- WSi2 [I4/mmm], H_i diffusion, at the highest-energy saddle point for 3D diffusion, H coordinated by 2 Si: r²SCAN (remark: rough, from a coarse k-mesh) relaxation volume 3.8 Å^3
- the reaction CHCHCHCH* → CHCHCH* + CH* on Al-terminated Ni2Al3(10-11): RPBE//rev-vdW-DF2 (remark: not checked against measurements) ΔE of reaction with adsorbates at infinite separation -1.26 eV
- SiO2(101) (α-cristobalite, 4.9 single silanols/nm²), band of the Hf-O stretch of OH bonded to Hf (the highest in wavenumber of 3 such; one mode per cell) at the reacting site after the step O-HfCl(OH)2* + H2O → O-Hf(OH)3* + HCl (earlier: HfCl4 binds at O-H and loses Cl as HCl, then H2O replaces the grafted group's Cl with OH, releasing HCl (twice)), 1.6 nm² supercell: rev-vdW-DF2 (remark: not checked against measurements; the product may have lower forms; less sure, as it couples to atoms that were held) per-cell infrared absorption intensity for light polarized normal to the surface 88 km/mol
- first intermediate in the aqueous cleavage of the Si-O bond of Si(OH)3-OAl(OH)3⁻ (a cluster model of a silicate of Al) by F⁻, 3 further explicit waters, etchant at 1 mol/L, associative path; at this point: adduct: B3LYP-D4/C-PCM (remark: continuum solvation is poor at so high a charge) Si-O bond distance (bond to the leaving group) 1.629 Å, Si-F bond length (entering group) 1.894 Å, new bond–leaving group bond angle 89 degrees
- hydroxylated (-111) face of monoclinic-phase ZrO2 with bridge-bonded OH at an areal density of 4.5 nm⁻², band of the bend of OH bonded to Hf and two Zr (the higher in wavenumber of 2 such; one mode per cell) at the reacting site before the step O-H* + O-HfCl3* → (O)2HfCl2* + HCl (earlier: HfCl4 binds at O-H and loses Cl as HCl), 1.3 nm² supercell: GGA-PBEsol (remark: such values missed their lab check in r2SCAN+rVV10) ω_harm 838 1/cm
- bare NiAl(110), ordered monolayer of the carboxylic acid C3H6O2 (R-COOH → RCOO* + ½ H2, R = ethyl), 4.33 molecules per nm², 1 per cell: rev-vdW-DF2 (remark: this kind of calculation missed its lab check; such changes were mostly too negative) ΔΦ -1.91 eV
- amorphous oxide of Ga and Zn in the atomic ratio 1:1, Ga atom (with a share of the trapped electrons; neighbours O at 1.89, 1.92 and 1.96 Å; nearest metal Ga at 2.63 Å; 1.49 Å from the defect) at an O vacancy (charge 0; the missing O was bonded to 2 Ga and 1 Zn; nearest metals Ga at 1.5 Å, Ga at 1.6 Å, Zn at 2.3 Å, Zn at 3.3 Å and Ga at 3.6 Å): r²SCAN (remark: a learned potential made the glass) Δn_s in the atomic sphere relative to the same atom without the defect 0.09
- Sb2Te3, knocked-on tellurium atom, tetradymite-type (R-3m), 3-fold Sb coordination of the PKA, 140 atoms, 0 K, r2SCAN+rVV10 lattice constants, PKA direction [0.93 -1 0.07 -0.01] in four-index hexagonal notation, 36° from the nearest PKA→neighbour bond vector, passing 1.8 Å from the Sb atom 2.4 Å along its path, one run with E_PKA = 8.29 eV: r2SCAN molecular dynamics PE at 8.04 fs, referenced to the perfect lattice 0.16 eV, PE at 11.25 fs, referenced to the perfect lattice 0.33 eV, PE at 17.79 fs, referenced to the perfect lattice 0.89 eV, PE at 24.63 fs, referenced to the perfect lattice 1.77 eV, PE at 36.03 fs, referenced to the perfect lattice 3.10 eV, PE at 54.51 fs, referenced to the perfect lattice 3.12 eV
- gaseous CF3CH2CF3, name: 1,1,1,3,3,3-hexafluoropropane: binary-encounter-Bethe (BEB) theory on G0W0 levels//ωB97X-D3(BJ) (remark: not checked against measurements) Maxwellian-averaged ionization rate coefficient at an electron temperature of 2 eV 2.2e-17 m³/s, Maxwellian-averaged ionization rate coefficient at an electron temperature of 3 eV 4.1e-16 m³/s, Maxwellian-averaged ionization rate coefficient at an electron temperature of 5 eV 5.2e-15 m³/s, Maxwellian-averaged ionization rate coefficient at an electron temperature of 10 eV 4.5e-14 m³/s
- sapphire (Al2O3), zinc at the aluminum position next to zinc at the aluminum position, charge -1, spin 1/2, about C1 symmetry, nucleus: O with 2 Al at 1.86 to 1.96 Å and 2 Zn at 1.96 to 2.08 Å, with the most spin: PBEsol on HSE06 geometries (remark: HSE06, which gave the structure, may spread the hole too far) isotropic ¹⁷O HFCC -15.9 MHz, ¹⁷O dipolar hyperfine coupling T (A∥ = a_iso + 2T) -50.3 MHz, nuclear quadrupole coupling constant of ¹⁷O -6.83 MHz, integrated spin magnetization in the atom's Voronoi volume 0.309 electrons
- amorphous oxide of In and Ga in the atomic ratio 3:1, In atom (bonded to 5 O; 3.99 Å from the defect) at an O vacancy (charge +2; the missing O was bonded to 3 In; nearest metals In at 2.5 Å, In at 2.6 Å, In at 2.9 Å, Ga at 3.1 Å and In at 3.2 Å): LAK on r2SCAN geometries (remark: such values missed their lab check, which had only other elements; a learned potential made the glass; includes a lasting rearrangement of the glass) quadrupole coupling constant C_Q of ¹¹⁵In -325 MHz
- silicon (001) (clean, 2x1 reconstruction), band of the rock of BH2 bonded to Si and Sn (one mode per cell) at the reacting site after the step BH3(g) → BH2* + H* (at the two atoms of one dimer (bare Si and bare Sn)), 2.4 nm² supercell: rev-vdW-DF2 (remark: not checked against measurements; the product may have lower forms) per-cell infrared absorption intensity for light polarized normal to the surface 0.0 km/mol
- C [Fd-3m], Zn on C's site, charge -1, spin 1/2, about C3v symmetry: r2SCAN on HSE06 geometries total spin population on the C atoms 0.87 electrons, total spin population on the Zn atoms 0.14 electrons
- porous low-k organosilicate glass (SiCOH) with two methyl groups per three Si atoms (simulated as Si27C18O45H54), reaction Si-CH3 + H2S → Si-SH + CH4 of one molecule with one Si-CH3 bond, at one 1.84 Å bond picked as typical, with the attacked Si bonded to O at 1.62, O at 1.62, O at 1.64 and C at 1.84 Å, and the leaving C to H at 1.09, H at 1.09, H at 1.10 and Si at 1.84 Å at angles of 111°, 111° and 111° to the bond: rev-vdW-DF2 on r2SCAN+rVV10 geometries (remark: the same calculation in r2SCAN+rVV10 missed its lab check on reaction energies; the glass is a bond-switching model) reaction energy (relative to the gas-phase molecule and pristine glass, by-product in the gas phase, negative if exothermic) -0.62 eV
- lanthanum-doped tetragonal Hf0.75Zr0.25O2 (space group P42/nmc) with La on 6.25% of its cation sites and compensating vacancies on 1.56% of its O sites, relaxed lattice parameters and positions (zero stress), one Hf23Zr7La2O63 SQS, no configurational averaging: r2SCAN+rVV10 (remark: the tetragonal cell is distorted, and is tetragonal only on average) volume/cation 33.88 Å^3
- clean (100) surface of nickel with adsorbed N,N-dimethyltrimethylsilylamine, 1.04 intact molecules per nm²: vdW-DF2 (remark: the same calculation in r2SCAN+rVV10 missed its lab check) adsorption energy (negative if bound) -0.74 eV
- amorphous In-Zn oxide (In:Zn = 2:1), O atom (bonded to 2 In and 1 Zn; to 2 In and 2 Zn without the defect; 2.38 Å from the defect) at an O vacancy (charge 0; the missing O was bonded to 3 In and 1 Zn; nearest metals In at 1.6 Å, Zn at 1.8 Å, In at 2.0 Å, In at 2.9 Å and In at 3.7 Å): LAK on r2SCAN geometries (remark: such values missed their lab check; a learned potential made the glass; includes a lasting rearrangement of the glass) ¹⁷O quadrupole coupling constant (C_Q) 3.87 MHz
- reaction Ni(CH2CHCH2)(Cp)* → Ni(CH2CCH2)(Cp)* + H* on Ni-terminated δ-Ni2Si(100) (axes b < a < c) precovered with 2.9 N(CH3)2 per nm², 1.05 nm² surface supercell: rev-vdW-DF2 (remark: this method missed its lab check on clean surfaces' barriers; the layer rearranges into a higher form than its reference, and a lower one may exist; it binds differently on the clean surface) change in transition-state energy from the clean surface, with both energies relative to the gas 1.52 eV
- the aqueous cleavage of the Si-N bond of Si(NHSiH3)2(NH2)-NHSiH3 (a cluster model of silicon nitride) by F⁻ with NH4⁺, 3 further explicit waters, etchant at 1 mol/L, its parts already together, associative path: ωB97M-V/C-PCM//B3LYP-D4 (remark: this method missed its lab check; probably overstates the barrier, as another protonated group would leave first; ωB97M-V's Si-N barriers are far below those from measured etch rates) activation free energy at 25 °C (largest rise from the reactants or any earlier minimum) 56.8 kJ mol⁻¹, log10 of the per-bond transition state theory rate in s⁻¹ at 25 °C with 1 M preformed etchant complex 2.8
- fluorinated monoclinic HfO2(-111) with 18.3 × 10¹⁴ F atoms/cm², one impact of a neutral 25 eV Ar atom, incident at 75° from the normal, on a line that passes 0.66 Å from F 1.8 Å above the top and 1.29 Å from F 1.0 Å above the top, slab at 0 K, at the moment of the greatest force on the projectile: r2SCAN+rVV10 on r2SCAN geometries (remark: not checked against measurements; one trajectory, not a mean) E_pot − E_pot(slab at rest, projectile at ∞) 5.11 eV
- N on O's site in amorphous In-Zn oxide (In:Zn = 1:2), at an O site originally bonded to Zn at 1.94 Å, In at 2.17 Å, In at 2.17 Å, Zn at 2.32 Å: DD-PBE0 (remark: a learned potential made the glass; not checked against measurements, and a related check on crystals missed; a single hole may be bound too weakly; one site in one model; includes a lasting rearrangement of the glass) correlation energy U 0.67 eV
- amorphous mixed oxide of indium, gallium and zinc in the atomic proportions 1:3:6, O atom (neighbours Ga at 1.90 Å (which has 4 O), Zn at 1.97 Å (4 O), Zn at 2.02 Å (4 O), Zn at 2.09 Å (4 O); 1.88 Å from the defect) at an O vacancy (charge +2; the missing O was bonded to 1 Ga and 2 Zn; nearest metals Zn at 1.8 Å, Ga at 2.4 Å, Zn at 2.5 Å, Zn at 2.7 Å and Ga at 2.8 Å): r²SCAN (remark: not checked against measurements; a learned potential made the glass; includes a lasting rearrangement of the glass; without the cell's charged background, about 0.2 eV higher per unit of positive charge; with the core hole its sign may differ) initial-state chemical shift of the O 1s binding energy from its mean in the defect-free film 1.20 eV, change in the atom's initial-state O 1s binding energy on introducing the defect 0.96 eV
- SiH4* → SiH3* + H* on Mo(321) precovered with 10.8 F/nm², 1.11 nm² surface supercell: optB88-vdW//rev-vdW-DF2 (remark: the same calculation in rev-vdW-DF2 missed its lab check on clean surfaces' barriers; the saddle has no imaginary mode on a rigid slab; the layer rearranges into a higher form than its reference, and a lower one may exist; the clean surface's value is doubtful) change in transition-state energy from the clean surface, with both energies relative to the gas 1.58 eV
- (110) face of zinc-blende ZnS covered with one H2S per outermost zinc atom, with one in three molecules dissociated into SH and H, band of the S-H stretch of weakly hydrogen-bonded SH2 bonded to Zn (the lower in wavenumber of 2 such; one mode per cell) at the reacting site before the step S-H* + HfCl4 → S-HfCl3* + HCl, 1.2 nm² supercell: GGA-PBEsol mean internuclear distance r of the bonds taking part in the stretch 1.397 Å
- SiH3N(CH3)2 adsorbed on the Si-terminated (10-12) face of NbSi2 after preadsorption of 7.8 CH3 species per nm², 1.53 nm² surface supercell: optB88-vdW//rev-vdW-DF2 (remark: the same calculation in rev-vdW-DF2 missed its lab check on clean surfaces; the surface itself rearranges; may include a further rebuilding of the surface) adsorption energy E_ads (negative = bound) -0.49 eV
- MoCl5 on Si-terminated tetragonal MoSi2(112) with 6.5 CH3 nm⁻² preadsorbed, 1.24 nm² surface supercell: optB88-vdW//rev-vdW-DF2 (remark: the layer has a lower arrangement that the search missed; may include a further rebuilding of the surface; a rough estimate, and no saddle; the path's top lies elsewhere) E_pen through the adlayer (relative to the gas phase) 0.25 eV
- Ta(110) whose terrace holds 0.8 Cl atoms per nm², etch step *TaOCl + *Cl → TaOCl2(g) (the Ta is an adatom, and takes Cl from the terrace), surface unit cell of 1.23 nm²: r2SCAN+rVV10 interatomic Ta-Cl distance in the activated complex (bond made by the reaction) 2.73 Å, Ta-Cl interatomic distance at the saddle point, shorter of two bonds the reaction breaks 3.50 Å, r‡(Ta-Cl), longer of two cleaved bonds 4.76 Å, lower bound on ν‡, the imaginary frequency at the saddle point 74 1/cm
- interstitial O in a non-crystalline In-Ga-Zn mixed oxide (In:Ga:Zn = 1:3:2 by moles of metal): HSE (remark: a learned potential made the glass; not checked against measurements; it may sooner change its charge at most sites; a lower hop is often missed) standard deviation over sites of the lowest single-hop barrier (charge 0, the O-O bond passes to another pair of O) 0.23 eV
- SnS2(1L)/Ga2Se3(1L) stack (polar Ga2Se3, α-In2Se3 prototype), 1×1 SnS2 on the tetrahedral side of a 1×1 polar layer strained to match, P toward SnS2: rev-vdW-DF2 (remark: not checked against measurements; rough, as the gap is nearly or fully closed) step in the planar-averaged electrostatic potential, upper vacuum minus lower 0.408 V
- HfZrO4 [Pc], vacancy on the oxygen sublattice next to magnesium at the hafnium position, on the O sublattice with 2 Hf and 1 Zr neighbours, average bond length 2.11 Å, total magnetization 1 μB for q = -1 and 0 μB for q = -2, in a metastable structure at q = -2: r²SCAN mass-weighted structural difference ΔQ = (Σ m_i ΔR_i²)^½ between charge states -1 and -2 2.28 amu^½ Å, largest atom displacement on changing charge state, -1/-2 0.15 Å
- F on O's site in amorphous In-Zn oxide (In:Zn = 1:5), at an O site originally bonded to Zn at 1.95 Å, Zn at 1.96 Å, Zn at 1.96 Å, Zn at 2.01 Å: HSE (remark: a learned potential made the glass; not checked against measurements; one site in one model) Fermi level, counted upwards from the conduction band minimum, at which the ion takes two electrons and parts into a neutral O vacancy and a distant ion (charge +1) 0.61 eV
- ligand loss from adsorbed Al(CH3CH(CH2)CH3)3I to adsorbed Al(CH3CH(CH2)CH3)2I plus adsorbed CH3CH(CH2)CH3 on D0₂₃ ZrAl3(110) with Al termination: harmonic transition-state theory on optB88-vdW//rev-vdW-DF2 (remark: the same calculation in rev-vdW-DF2 missed its lab check on barriers; an earlier saddle may be higher; the saddle is mainly another motion than the bond's breaking) log10 of the reverse reaction rate per site in s⁻¹ at unit coverages and 300 °C 3.6